Computed values

## non-crystalline InGaZnO₄ formed by cooling at 3 kelvin per picosecond, O atom (bonded to 1 In and 3 Zn; 2.85 Å from the defect) at an O vacancy holding two H (charge 0; as two H on metals; the missing O was bonded to 1 In, 1 Ga and 1 Zn; nearest metals Zn at 2.1 Å, In at 2.1 Å, Zn at 2.7 Å, Ga at 3.0 Å and Ga at 3.1 Å)
DFT-r2SCAN results
remark: such values missed their lab check; a learned potential made the glass
¹⁷O quadrupolar coupling constant C_Q: -1.93 MHz
electric field gradient asymmetry parameter: 0.50